DFT results

DFT (PBE) predicts that an ultrathin sheet of HfO2 has an electron affinity of 2.98 eV.
PBE+U predicts that Ag2CoNiF7 (C2/m) has a magnetic moment of 0.36 Bohr magnetons per atom.
DFT-LDA gives WTa2S6 (Cm, no. 8) ((001) plane strained biaxially by -2%) a density of states within about 0.2 eV of the Fermi energy of 0.549 states/eV per atom.
DFT (PBE) gives Sn3SiO8 (Immm, no. 71) a conduction-band effective mass of 0.22 m0.
r2SCAN meta-GGA gives TaPO (P21/c, no. 14) a formation energy from the elements of -1.53 eV/atom.
PBE+D3(BJ) gives Ga3InSe2S2 (P3m1, no. 156) (ε_[1-100] = -3%, uniaxial) a theoretical E_g (direct) of 1.151 eV.
DFT (PBEsol) predicts that AlN (shear strain of +0.75% between the [0001] and [1-100] directions) has a wavenumber of the lowest-lying optical phonon at the Brillouin zone centre (negative if imaginary) of 235.5 1/cm, an average ε_∞ of 4.564 and an orientationally averaged refractive index in the long-wavelength limit of 2.136. Experimentally, unstrained AlN (P63mc) has an electronic permittivity of 4.6. Experimentally, unstrained AlN (wurtzite, P63mc) has a refractive index of 2.2 (300 K).
LAK gives In3GaP4 (R3m) (-0.8% biaxial strain in the (0001) plane) a conduction-band effective mass of 0.15 m0.